Computed values

We ran DFT (r2SCAN) on ordered Hf0.5Zr1.5MoSi2 (space group Amm2) and found that its transverse speed of sound in a polycrystal is 3.885 km/s and its elastic Debye temperature is 498.8 K.

We ran EAM (force field) on Co8PdPtNi4 (space group Pm) and found that its transverse speed of sound in a polycrystal is 2.469 km/s and its elastic Debye temperature is 363.8 K.

We ran DFT (r2SCAN) on Ca2Sc2AlSe6 (space group C2/m) and found that its transverse speed of sound in a polycrystal is 2.909 km/s and its elastic Debye temperature is 331.4 K.

We ran MACE-MPA-0+D3(BJ) (machine-learned potential) on NaZnHgGaO4 (space group I-4) and found that its transverse speed of sound in a polycrystal is 2.074 km/s and its elastic Debye temperature is 289.0 K.

We ran EAM (force field) on Fe3Ni2Pt4 (space group Imm2) and found that its transverse speed of sound in a polycrystal is 1.816 km/s and its elastic Debye temperature is 263.1 K.

When ordered Hg0.5Mg0.25Zn0.25Se (space group I-4) is calculated with PET-OMat-S (machine-learned potential), the transverse speed of sound in a polycrystal is 1.700 km/s and the elastic Debye temperature is 187.2 K.

When Ir7NiSn2Ge2 (space group Cm) is calculated with SevenNet-l3i5 (machine-learned potential), the transverse speed of sound in a polycrystal is 1.744 km/s and the elastic Debye temperature is 235.8 K.

We ran PET-MAD-S 1.6 (machine-learned potential) on In2Ag12AlGa (space group I4/mmm) and found that its transverse speed of sound in a polycrystal is 1.372 km/s and its elastic Debye temperature is 177.3 K.